At the r2SCAN+rVV10 level, the band of the O-H stretch of hydrogen-bonded OH bonded to two Al (2 modes per cell) at the reacting site before the step O-H* + Hf(MeCp)2Me(OMe) → O-Hf(MeCp)2(OMe)* + CH4 on hydroxyl-covered (0001) face of alpha-Al₂O₃ with 15.3 bridged OH groups/nm² (A_cell = 1.4 nm²) (remark: not checked against measurements) shows an infrared intensity (per cell, field normal to the surface) of 0.5 km/mol.

According to r2SCAN+rVV10, the band of the C-H stretch of CH3 bonded to Ru and Si (the 3rd highest in wavenumber of 3 such; one mode per cell) at the reacting site before the step Cl* + SiMe3* → SiMe3Cl (earlier: SiMe3Cl dissociates at its bond to Cl) on clean Ru(0001) surface (A_cell = 1.0 nm²) (remark: not checked against measurements) has an infrared intensity (per cell, field normal to the surface) of 0.4 km/mol.

At the r2SCAN+rVV10 level, the band of the scissor of NH2 bonded to Si (one mode per cell) at the reacting site after the step N-H* + SiH3(NiPr2) → N-SiH3* + HNiPr2 on NH₂/NH-terminated β-Si₃N₄(0001) (6.0 NH₂ nm⁻², 6.0 NH nm⁻²) (A_cell = 1.5 nm²) (remark: not checked against measurements; the product may have lower forms) shows an infrared intensity (per cell, field normal to the surface) of 28 km/mol.

According to PBEsol, the band of the Hf-O stretch of OH bonded to Hf (mixed with the torsion of OH bonded to Hf; one mode per cell) at the reacting site before the step O-H* + SiMe2(NMe2)2 → O-SiMe2(NMe2)* + HNMe2 on hydroxylated monoclinic HfO2(-111), with 2.3 terminal OH and 2.3 bridging OH per nm² (1.3 nm² cell) (remark: not checked against measurements; rough, from few k-points) has an infrared intensity (per cell, summed over both in-plane directions) of 26 km/mol.

According to r2SCAN+rVV10, the band of the Mo-O stretch of O bonded to Mo and Si (mixed with the skeletal bend at Si bonded to O and three Si; one mode per cell) at the reacting site after the step MoO2Cl2 → MoO2Cl* + Cl* on Si(100)-p(2×2) (clean, buckled dimers) (A_cell = 1.2 nm²) (remark: not checked against measurements; this method's intensities are noisy on Si and Ge, and weak ones by twofold or more; the product may have lower forms) has an infrared intensity (per cell, field normal to the surface) of 0.2 km/mol.

According to PBEsol, the band of the symmetric C-H stretch of CH3 bonded to Si (2 modes per cell) at the reacting site after the step O-H* + SiMe3Cl → O-SiMe2Cl* + CH4 on amorphous SiO₂ surface carrying 4.1 × 10¹⁴ OH/cm² (A_cell = 1.5 nm²) (remark: not checked against measurements; one small patch, and a learned potential made the glass; the product may have lower forms) has an infrared intensity (per cell, field normal to the surface) of 0.2 km/mol.

At the rev-vdW-DF2 level, the band of the in-plane vibration of H bonded to three Mo (mixed with the up-and-down vibration of H bonded to three Mo; the lower in wavenumber of 2 such; one mode per cell) at the reacting site before the step Cl* + H* → HCl (earlier: HCl dissociates at a bond to H) on clean Mo(110) surface (A_cell = 1.1 nm²) (remark: not checked against measurements) shows an infrared intensity (per cell, field normal to the surface) of 0.3 km/mol.

According to rev-vdW-DF2, the band of the Hf-O stretch of O bonded to Hf and three Mg (mixed with the skeletal bend at Mg bonded to six O; bend of OH bonded to three Mg; one mode per cell) at the reacting site after the step O-H* + HfCl4 → O-HfCl3* + HCl on hydroxylated MgO(111), with 13.1 bridging OH per nm² (A_cell = 0.9 nm²) (remark: not checked against measurements; the product may have lower forms) has an infrared intensity (per cell, field normal to the surface) of 43 km/mol.

At the PBEsol level, the band of the rock of GeH2 bonded to two Ge (one mode per cell) at the reacting site before the step H* + H* → H2(g) (with both atoms from the first of two neighbouring top atoms that aren't dimerised (GeH-H and GeH-H); each site atom also has an outer H) on H-covered Ge(001)-2×1 (2.6 nm² cell) (remark: not checked against measurements; rough, from few k-points) shows an infrared intensity (per cell, summed over both in-plane directions) of 36 km/mol.

At the r2SCAN+rVV10 level, the band of the bend of GeH bonded to Ge and two Si (2 modes per cell) at the reacting site before the step Si-H* + Hf(NMe2)4 → Si-Hf(NMe2)3* + HNMe2 on Si0.5Ge0.5(100)-(2×1), with one H on each dimer atom (1.2 nm² cell) (remark: not checked against measurements; this method's intensities are noisy on Si and Ge, and weak ones by twofold or more; one random arrangement of the alloy) shows an infrared intensity (per cell, field normal to the surface) of 0.4 km/mol.

According to PBEsol, the band of the Ge-H stretch of GeH3 bonded to Si (one mode per cell) at the reacting site after the step GeH4(g) → GeH3* + H* (at the two atoms of one dimer (bare Si and bare Si)) on clean Si0.75Ge0.25(001)-2×1 (A_cell = 2.4 nm²) (remark: not checked against measurements; the product may have lower forms; rough, from few k-points) has an infrared intensity (per cell, summed over both in-plane directions) of 56 km/mol.

At the PBEsol level, the band of the O-H stretch of weakly hydrogen-bonded OH bonded to Ga (5 modes per cell) on GaN(0001), with OH on three in four of the top Ga atoms and H2O on the rest (1.0 nm² cell) (remark: not checked against measurements; the slab has an unscreened polarization field) shows an infrared intensity (per cell, field normal to the surface) of 26 km/mol.